compound & symmetry & case & theory & remark & lowest optical phonon at the zone centre (negative if imaginary) [cm⁻¹] \\
\hline
PbBa$_3$O$_5$ & P$\bar{4}$3m & - & DFT (PBEsol) & - & 38.61 \\
Pd$_2$ZrLi & P6$_3$/mmc & - & HSE06 hybrid DFT & - & 77.28 \\
Pb$_2$Co$_2$Ca & I4/mmm & - & HSE06 hybrid DFT & - & 64.24 \\
C$_8$H$_{28}$F$_{10}$N$_4$O$_2$Ti$_2$ & P2$_1$/c & - & DFT (PBEsol) & not the ground state & 45.01 \\
Ga5B3N7Sb & P3m1 & - & rVV10 & - & 23.94 \\
AgFe$_3$Ti$_8$ & P4/mmm & - & EAM (force field) & - & 58.24 \\
BaPbZr2O6 & Amm2 & - & SevenNet-l3i5 (machine-learned potential) & - & 45.88 \\
MoIrCo & P21/m & - & DFT (PBEsol) & - & 144.3 \\
C3H6N6O5 & P21/c & at 3 GPa & r²SCAN+D3(BJ) & - & 42.17 \\
Pt$_2$ZrSc$_3$ & P4/mmm & - & MACE-MPA-0 (machine-learned potential) & - & 67.31 \\
Pt$_8$Mg & I4/mmm & - & GFN1-xTB (tight binding) & - & 67.62 \\
V2WAl & P42/mmc & - & PET-OMat-S (machine-learned potential) & - & 113.0 \\
Ag$_3$CdTi$_4$Zr$_4$ & I4mm & - & SevenNet-l3i5 (machine-learned potential) & - & 39.63 \\
HgCa$_2$C$_3$N$_6$ & C2/m & - & DFT (PBEsol) & - & -69.31 \\
La$_2$S$_2$Se & R$\bar{3}$m & - & PET-OMat-S+D3(BJ) (machine-learned potential) & - & 75.19 \\
Ga$_2$Ni$_2$Sr & I4/mmm & - & SevenNet-0 (machine-learned potential) & - & 39.93 \\
Ag$_3$Pt & I4/mmm & - & PET-OMat-S (machine-learned potential) & - & 104.3 \\
C$_5$H$_4$N$_2$O$_2$ & P2$_1$/m & at 2 GPa & PET-OMAD-S+D3(BJ) (machine-learned potential) & - & 52.18 \\
W$_5$Ti$_3$ & Im$\bar{3}$m & - & MACE-MPA-0 (machine-learned potential) & - & 110.8 \\
MgInGaTe4 & I-4 & - & MACE-MPA-0 (machine-learned potential) & - & 53.53 \\
Cu$_5$Co$_4$ & I4/mmm & - & MACE-MPA-0 (machine-learned potential) & - & 128.8 \\
CdMg5 & P-62m & - & PET-MAD-S 1.6 (machine-learned potential) & - & 93.05 \\
CO$_2$ & Pbcn & -2.25% biaxial strain in the (100) plane, other dimensions held & HSE06+D3 & - & 21.53 \\
Al$_2$GaInN$_4$ & P3m1 & - & DFT (PBEsol) & - & 85.66 \\